| Compound | Symmetry | Case | Functional | Remark | Result |
|---|---|---|---|---|---|
| tetragonal Cu₉SbAs₂S₁₂ | No. 121 | - | r2SCAN + spin-orbit coupling | The undoped crystal's own electrons and holes change the coefficient by 10 μV/K or more up to 10²⁰ per cm³ at 300 K, up to 10²⁰ at 600 K and up to 10²¹ at 900 K, and the second set's often at heavier doping and lower temperature too. Those values hang on the overlap, and on giving electrons and holes the same relaxation time. r2SCAN can close a real gap. HSE06 gives these bands a gap of 0.62 eV | intrinsic Saa(600 K) 6 μV/K; intrinsic Saa(900 K) 4 μV/K |
| orthorhombic ZnGaON | No. 29 | C incorporated on the O sublattice | r2SCAN with HSE06 band edges | - | E_CBM - E(-2/-1) 0.10 eV |
| triclinic Pd₅Ag₂Au₂ | No. 2 | 197Au Mössbauer spectrum | r2SCAN | - | Au quadrupole splitting -0.22 mm/s; Au-site Vzz -1.92 ×10²¹ V/m²; Au-site field-gradient asymmetry parameter 0.67 |
| orthorhombic ZnInGa₆ | No. 25 | - | r2SCAN | - | luminous transmittance T_lum for a 10 nm thin film 19 % |